| crystal | symmetry | case | functional | average volume per atom [Å³/atom] |
|---|---|---|---|---|
| HfSn4S4Se6 | P3m1 | +2% biaxial strain in the (0001) plane | DFT (LDA) | 23.6 |